{"compound": "KHBr2", "space_group": "R-3m", "system": "on the lattice of KHCl2", "method": "vdW-DF2", "remark": "without LO-TO splitting", "highest zone-center phonon frequency [cm-1]": 1059}
{"compound": "La2O6PbTi", "space_group": "R-3", "method": "DFT (PBEsol)", "formation energy [eV/atom]": -2.9}
{"compound": "AlSc2In", "space_group": "Cmcm", "method": "r2SCAN+rVV10+SOC", "formation energy [eV/atom]": -0.5}
{"compound": "CuInMn2S4", "space_group": "I-42m", "method": "r2SCAN+rVV10", "largest spin moment on one atom [μB]": 4.221}
{"compound": "AsGa4In2N2Sb3", "space_group": "P1", "method": "DFT (PBEsol)", "volume [Å³/atom]": 22}
{"compound": "AlCuPtTa", "space_group": "F-43m", "method": "DFT (r2SCAN)", "volume [Å³/atom]": 15}
{"compound": "AgCu7", "space_group": "Fm-3m", "method": "GFN1-xTB (tight binding)", "shear modulus (Hill average) [GPa]": 23.41, "Young's modulus (Hill average) [GPa]": 64.13, "elastic constant C11 [GPa]": 102.0, "elastic constant C12 [GPa]": 72.13, "elastic constant C44 [GPa]": 31.60, "Poisson's ratio (Hill average)": 0.370}
{"compound": "Al4AsPSb2", "space_group": "P-4m2", "method": "HISS+SOC", "volume [Å³/atom]": 25}
{"compound": "LaS2Te2Tl2Y", "space_group": "P2/m", "method": "DFT (PBEsol)", "bulk modulus [GPa]": 36}
{"compound": "CHfSeZr", "space_group": "P63mc", "system": "using the HfZrCS cell parameters", "method": "OFR2", "calculated band gap [eV]": 0.0}
{"compound": "CaO4Rb2Sn", "space_group": "P2/m", "method": "optB88-vdW", "mean electron effective mass [m_e]": 0.32}
{"compound": "N5Nb2Ta", "space_group": "Cmc21", "method": "hybrid DFT (HSE06)", "calculated band gap [eV]": 1.9}
{"compound": "Br6CaLaNa", "space_group": "P3", "method": "GAM", "mean electronic relative permittivity": 4.237, "long-wavelength refractive index (mean over directions)": 2.058, "birefringence (extraordinary less ordinary index)": 0.059}
{"compound": "ordered SnTe0.5S1.5", "space_group": "R-3m", "method": "optPBE-vdW", "volume [Å³/atom]": 27}
{"compound": "Al2NbRu4Ti", "space_group": "Pmm2", "method": "SevenNet-l3i5 (machine-learned potential)", "formation energy [eV/atom]": -0.4}
{"compound": "Al2Cu3O6Sc", "space_group": "C2/m", "method": "SCAN", "remark": "doubtful: it includes the strain energy of another functional's geometry", "energy of mixing from CuAlO2 and CuScO2 in the R-3m structure [meV/atom]": 36.96}
{"compound": "CuPdSc2", "space_group": "P4/mmm", "method": "PET-OMAD-S (machine-learned potential)", "lowest optical phonon at the zone centre (negative if imaginary) [cm⁻¹]": 110.9}
{"compound": "AlMoNi2", "space_group": "P4/mmm", "method": "BEEF-vdW", "remark": "doubtful", "mean Fermi velocity [10⁵ m/s]": 3.346}
{"compound": "Ga4PNSb2", "space_group": "Amm2", "method": "PET-OMat-S (machine-learned potential)", "remark": "without LO-TO splitting", "highest zone-center phonon frequency [cm-1]": 446}
{"compound": "Mg3TiIr4", "space_group": "P4/mmm", "method": "PBEsol+DMFT", "largest lasting moment of a d shell in the paramagnet [μB]": 0.069, "largest instantaneous moment of a d shell [μB]": 1.538, "mass enhancement of the quasiparticles": 1.016}
{"compound": "CrF6Sb", "space_group": "R-3", "system": "using the MoSbF6 cell parameters", "method": "PBEsol0", "remark": "doubtful: it relaxed to a cell whose proportions differ from the given one's by over 8%; without LO-TO splitting", "highest zone-center phonon frequency [cm-1]": 593}
{"compound": "Al2PAs", "space_group": "Pmc21", "system": "+1.5% uniaxial strain along [100], other dimensions held", "method": "GLLB-SC", "calculated band gap [eV]": 2.9}
{"compound": "AlBaGaSe6Si", "space_group": "P1", "method": "r2SCAN+D3(BJ)-ATM", "mean electronic relative permittivity": 5.744, "long-wavelength refractive index (mean over directions)": 2.397}
{"compound": "Ca2MgS3", "space_group": "P-3m1", "method": "WC", "volume [Å³/atom]": 21}